Simulation summary

| compound | space group | case | theory | remark | result |
|---|---|---|---|---|---|
| gaseous Mn(C11H21Si2)2 (C11H21Si2 has SMILES C[Si](C)(C)c1cc[c-]([Si](C)(C)C)c1) | - | from the solid, SG P21/c, 4 formula units in the primitive cell | rev-vdW-DF2 | - | net dipole moment 0.92 D; average Mn–C bond length 2.372 angstrom |
| interstitial O in amorphous InGaZnO4 of low density (5.24 g/cm³) | - | at a site where it rests at charge 0 as a peroxide ion, with O bonded to Ga at 1.93 Å, Zn at 2.25 Å, In at 2.48 Å, and O bonded to Zn at 2.11 Å, In at 2.15 Å, Zn at 2.38 Å, Fermi level at the conduction band minimum, against ½O2 | hybrid DFT (HSE06) | a learned potential made the glass; not checked against measurements, and a related check on crystals missed; one site in one model; includes a lasting rearrangement of the glass | defect formation energy E^f[X^q] for q = -2 -1.83 eV |
| bixbyite In2O3 | Ia-3 | N on O's site, charge +2, spin 1/2, about C1 symmetry, nucleus: N with 1 O at 1.39 Å and 3 In at 2.29 to 2.32 Å, part of the defect and with the most spin | PBEsol on HSE06 geometries | - | isotropic ¹⁴N hfcc 18.7 MHz; ¹⁴N anisotropic hyperfine constant b (A∥ = a + 2b) 29.1 MHz; ¹⁴N nuclear quadrupole coupling constant -5.83 MHz; local spin population from Voronoi analysis 0.574 electrons |
| quartz (SiO₂) | P3₂21, #154 | Sn–vacancy defect pair (SnSi–VSi), N↑ − N↓ equivalent to 1 μB at q = -1 and 0 μB at q = -2, higher-lying local minimum at q = -2 | HISS | the same atoms are lower as another defect; it has rearranged away from the named sites | offset ΔQ of the potential energy curve minima for charge states -1 and -2 9.66 amu^½ Å; largest atomic displacement between the -1 and -2 charge states 0.77 angstrom |
| As at the Cu(111)/β-Si₃N₄(0001) coincidence interface | - | energetically preferred site, 0.50 nm² of interface per solute atom, 9:1 surface cells matched at 0°, mismatch strain of -0.3% and -0.3% taken up by Si₃N₄ | DFT (r2SCAN) | an idealized interface, with no sites tried inside the Si3N4 | distance between the arsenic solute and its closest copper neighbor 2.49 angstrom; Bader charge of the As solute -0.38 e; local magnetic moment of the As solute from Hirshfeld analysis 0.00 μB; Voronoi cell volume of the As solute 13.4 Å3 |
| amorphous oxide of Ga and Zn in the atomic ratio 5:1 | - | Ga atom (bonded to 4 O; 2.40 Å from the defect) at interstitial H (charge +1; as a hydroxyl; nearest metals Ga at 2.4 Å, Zn at 2.5 Å, Ga at 3.0 Å, Ga at 3.1 Å and Ga at 3.2 Å) | HSE06 on r²SCAN geometries | such values missed their lab check; a learned potential made the glass | nuclear quadrupole coupling constant C_Q of ⁷¹Ga 13.0 MHz |
| a free-standing (-111) film of 6 cation layers cut from monoclinic (P21/c) ZrO2 | - | bare, doped with 2 Sc for Zr and 1 O vacancy per 44 Å² cell, dopants in the outermost cation layer | r²SCAN on r²SCAN+rVV10 geometries | not checked against measurements | ΔE_sol for host + bixbyite Sc₂O₃ → Sc-doped host + monoclinic ZrO₂ 0.149 eV per Sc; ΔE_vac(doped) − ΔE_vac(undoped) with ΔE_vac taken as dopant-side face minus far face -0.73 eV |
| gaseous Ni(OMe)2 | - | name: dimethoxonickel | G0W0@ωB97X-D3(BJ)//ωB97X-D3(BJ) | not checked against measurements | ionisation energy of occupied level 1, counted from the highest, degenerate levels grouped 9.7 eV; ionisation energy of occupied level 2, counted from the highest, degenerate levels grouped 9.9 eV; ionisation energy of occupied level 3, counted from the highest, degenerate levels grouped 10.1 eV; ionisation energy of occupied level 4, counted from the highest, degenerate levels grouped 10.5 eV; ionisation energy of occupied level 5, counted from the highest, degenerate levels grouped 10.6 eV; ionisation energy of occupied level 6, counted from the highest, degenerate levels grouped 10.6 eV |
| AlN | - | N-site Cl (ClN), N↑ − N↓ equivalent to 1 μB at q = +1 and 0 μB at q = 0, higher-lying local minimum at q = 0 | DFT (r2SCAN) | - | offset ΔQ of the potential energy curve minima for charge states +1 and 0 1.44 amu^½ Å; largest atomic displacement between the +1 and 0 charge states 0.13 angstrom |
| amorphous In-Ga-Zn oxide (In:Ga:Zn = 5:1:3) | - | O atom (bonded to 1 In and 2 Zn; to 1 In and 3 Zn without the defect; 3.22 Å from the defect) at an O vacancy with one H 3.8 Å away (charge -1; as H on metal; the missing O was bonded to 1 Ga and 2 Zn; the metals nearest to the vacant site are In at 1.6 Å, In at 1.8 Å, Zn at 1.9 Å, Zn at 3.5 Å and In at 3.6 Å) | LAK on r²SCAN geometries | such values missed their lab check; a learned potential made the glass; it may ionize in a larger cell; metals trap two of the electrons, and in HSE06 such forms are almost never as stable as charge +1; the sign means little, as η is near 1 | nuclear quadrupole coupling constant C_Q of ¹⁷O 4.17 MHz |
| amorphous mixed oxide of indium, gallium and zinc in the atomic proportions 10:1:1 | - | Zn atom (neighbours O at 1.91, 1.98, 2.00 and 2.10 Å; nearest metal In at 3.00 Å), melt-quench model no. 7, without defects | LAK ΔSCF on r²SCAN geometries | not checked against measurements; a learned potential made the glass | Zn 2p chemical shift in binding energy, referenced to the average of all Zn sites in the defect-free film 0.05 eV |
| Mo(CO)₆ on Si-terminated Mo₅Si₃(110) | - | - | detailed balance with unit sticking on optB88-vdW//rev-vdW-DF2 | the same calculation in rev-vdW-DF2 missed its lab check on binding energies | lg(k_des/s⁻¹) at T = 200 °C 11.6; lg(k_des/s⁻¹) at T = 300 °C 12.4; lg(k_des/s⁻¹) at T = 400 °C 12.8 |
| e + WF₅(NiPr₂) → NiPr₂ + WF₅+ + 2e (dissociative ionization, gas phase) | - | - | PBE0-D3(BJ)//ωB97X-D3(BJ) | not checked against measurements | reaction threshold energy from thermochemistry at 0 K 11.97 eV |
| amorphous Al₂O₃ slab bearing 7.2 OH per square nanometer of surface | - | band of the Al-O stretch of OH bonded to Al and Hf (one mode per cell) at the reacting site after the step O-H* + HfCl4 → O-HfCl3* + HCl, slab model with a cell area of 1.1 nm² | DFT (PBEsol) | one small patch, and a learned potential made the glass; other bonds also changed, which the equation doesn't show; the product may have lower forms | d_avg of the bonds involved in the stretching mode 1.821 angstrom |
| reaction ZrCpCl3(g) + Si2Cl6(g) + 7 H2(g) → ZrSi2(s) + 5/2 C2H4(g) + 9 HCl(g) | - | - | RPBE//rev-vdW-DF2 | this method missed its lab check, putting depositions too far uphill | electronic energy change of the reaction, ΔE 6.96 eV; Gibbs reaction energy at 200 °C, all gases at 1 bar each 5.12 eV; Gibbs reaction energy at 300 °C, all gases at 1 bar each 4.68 eV; Gibbs reaction energy at 400 °C, all gases at 1 bar each 4.25 eV |
| aqueous-phase Si–N bond breaking by HF in silicon nitride modeled by the SiF₃-NHSiH₃ cluster | - | A-type (associative) path, +1 explicit H2O, 1 M etchant | r²SCAN-D4/SMD//B3LYP-D4 | this method missed its lab check; the change with temperature is unreliable; rough, as its top isn't a saddle; ωB97M-V's Si-N barriers are far below those from measured etch rates | log10 of the per-bond transition state theory rate in s⁻¹ at 80 °C in 1 M etchant 5.3 |
| bare Ni(111) | - | C atom (in C2H5Zn; bonded to 2 H, C and Zn) of the adsorbed product of the step ZnEt2 → ZnEt* + Et*, coverage 1.20 per nm² | r²SCAN ΔSCF on r²SCAN+rVV10 geometries | its lab check passed, but had no case like this; the product may have lower forms | C 1s BE (vs. EF, one-point calibration to experiment) 283.13 eV |
| SiGe (F-43m) with Zn on 1.56% of the Ge sites (3.7×10²⁰ cm⁻³) | - | ordered alloy, periodic array of neutral dopants, at the undoped r2SCAN lattice, no spin-orbit coupling | LAK on r²SCAN geometries | not checked against measurements | depth of EF below the valence-band edge for rigid undoped-host bands with the same hole count 0.289 eV; Fermi-level density of states N(EF) for the same number of holes in rigid host bands 4.1e+21 per eV per cm³ |
| amorphous mixed oxide of indium, gallium and zinc in the atomic proportions 4:1:1 | - | In atom (bonded to 4 O; 3.02 Å from the defect) at interstitial H (charge +1; as a hydroxyl; nearest metals In at 2.5 Å, Zn at 2.5 Å, In at 2.6 Å, In at 2.8 Å and In at 3.0 Å) | DFT (r2SCAN) | not checked against measurements; a learned potential made the glass; without the cell's charged background, about 0.2 eV higher per unit of positive charge; with the core hole its sign may differ | ΔEB(In 1s, initial state) with respect to the pristine-film In average 0.07 eV; initial-state In 1s core-level binding energy shift relative to the same atom in the defect-free structure 0.07 eV |
| bare (110) surface of RuAl | - | ordered monolayer of the carboxylic acid C13H10O2 (R-COOH → RCOO* + ½ H2, R = biphenyl-4-yl) | rev-vdW-DF2 | this kind of calculation missed its lab check; r2SCAN+rVV10's magnetism here may be an artefact | grafting density σ with the lower energy per molecule (tested at 3.19 and 3.99) 3.99 molecules/nm² |
| bare (0001)-oriented β-Si₃N₄ surface | - | surface Si atom (bonded to 3 N, and to O of the adsorbate; 0.3 Å below the adsorbate-free surface's top heavy atom) beside intact adsorbed AlMe2(OiPr), 0.67 nm⁻² coverage | HSE06 ΔSCF on r²SCAN+rVV10 geometries | its lab check passed, but had no case like this; the surface is metastable, as it has a lower form; at best metastable, as a reacted form is lower | Si 2p3/2 BE (vs. E_vac of the adsorbate-free surface, one-point calibration to experiment) 108.03 eV; Si 2p3/2 chemical shift referenced to the substrate's own Si 2p3/2 line 1.22 eV |
| the second intermediate in the aqueous cleavage of the Si-Si bond of SiH2(SiH3)-SiH3 (a cluster model of silicon) by OH⁻ | - | 6 further explicit waters, etchant at 1 mol/L, associative path; at this point: with the bond broken and a new group on the center | B3LYP-D4/C-PCM | - | Si(central)–Si(leaving) bond length 4.194 angstrom; Si–O distance to the incoming group 1.664 angstrom; angle subtended at the central atom by the added group and the leaving group 43 ° |
| P on Si's site with added H near the interface of pseudomorphic Si0.5Ge0.5 on Si(001) | - | 3.4 angstroms inside the silicon from interface 1 | DFT (r2SCAN) | one site in one model; the passivant doesn't stay bonded at the defect; its depth differs with its charge; not checked against measurements | binding energy with respect to free atomic hydrogen (positive if favorable) for a Fermi level at the Si₀.₅Ge₀.₅ valence band edge 1.21 eV; E_bind(H) (isolated-atom reference, exothermic positive, EF at midgap of Si₀.₅Ge₀.₅) 1.42 eV; Eb vs. free H atom (EF = Ec of Si₀.₅Ge₀.₅, > 0 if bound) 1.62 eV |
| Ta-site Be in amorphous Ni₅₀Ta₅₀ | - | site-averaged | RPBE on r²SCAN geometries | not checked against measurements; a learned potential made the glass; some hops differ from the host atom's; only 2 sites gave a value; sites were chosen for an easy hop of the host's atom | impurity–vacancy binding energy with a neighboring V_Ta (positive values mean attraction) -0.34 eV |
| bare (111)-oriented Al | - | band of the skeletal bend at N bonded to Al, two C and Hf (mixed with the rock of CH3 bonded to N; the higher in wavenumber of 2 such; one mode per cell) at the reacting site after the step Hf(NMe2)4 → Hf(NMe2)3* + NMe2*, slab model with a cell area of 1.1 nm² | rev-vdW-DF2 | not checked against measurements; the product may have lower forms | IR intensity per cell with the field normal to the surface 0.5 km/mol |
| Si(CH₂NH₂)(OH)₂-OSiH₃ + H₃PO₄ Si-O bond-cleavage step in water, on a cluster model of a low-κ film or silane monolayer | - | 3 extra explicit H2O, [etchant] = 1 M, associative pathway | LC-ωPBE-D3(BJ)/SMD//B3LYP-D4 | this method missed its lab check | free energy of activation ΔG_act (25 °C, max. rise from reactants or any prior minimum) 43.5 kJ mol⁻¹; log10 of the per-bond transition state theory rate in s⁻¹ at 25 °C in 1 M etchant 5.2 |
| gas-phase ion-pair formation e⁻ + S(OtBu)2 → S(OtBu)⁻ + OtBu⁺ (rearranged) + e⁻ | - | - | B2GP-PLYP-D3(BJ)//ωB97X-D3(BJ) | not checked against measurements | reaction threshold energy from thermochemistry at 0 K 7.03 eV |
| amorphous TiSi₂O₆ with one added Ru atom | - | for q = 0, averaged over cells with only the lowest-energy site of each counted | DD-PBE0 on r²SCAN geometries | not checked against measurements; a learned potential made the glass | formation energy with μ_Ru set to the energy of an isolated Ru atom -1.76 eV |
| Cu at the coincidence interface of Ir(111) with Ti(0001) | - | one solute atom per 1.02 nm², matched at 16:13 surface cells, rotated by 13.9°, Ti strained by 2.7% and 2.7% | DFT (r2SCAN) | not checked against measurements; an idealized interface, with no sites tried inside the Ti; the interface's composition is only metastable; a lower structure may exist; the conductor would break within itself first | FS segregation energy on the Ti side of the fracture (reference: substitutional solute in bulk Ir, negative = bound) -0.03 eV |
| the transition state of the gas-phase ligand exchange WH(O)F3 + SiH4 → WH2(O)F2 + SiH3F | - | singlet path | ωB97X-V | - | forming Si–F bond length 1.98 angstrom; Mayer bond order (MBO) of the Si–F bond being formed 0.44 |
| HfO₂ | Pca2₁, #29 | La–H defect pair (La_Hf–Hᵢ), charge -1, spin 1/2, about C1 symmetry, nucleus: La with 8 O at 2.26 to 3.02 Å and 1 H at 2.34 Å, part of the defect, 2.34 Å from the atom with the most spin | hybrid DFT (HSE06) | this charge is never the stable one; the electron may be partly the host's own | local spin population from Voronoi analysis 0.006 electrons; spin-up minus spin-down p occupation in the atom's PAW sphere 0.001 electrons; d-orbital spin population in the atom's PAW sphere 0.001 electrons; f-orbital spin population in the atom's PAW sphere 0.004 electrons |
| clean (2×2)-reconstructed GaAs(111)B surface | - | neutral Se atom on As's site, 1.66 nm² simulation cell | HSE06-D3(BJ)//r²SCAN+rVV10 | r2SCAN+rVV10 missed its lab check; includes a rearrangement of the surface | surface segregation energy from the fifth atomic layer to an adatom-bearing site (negative if favourable) -0.77 eV |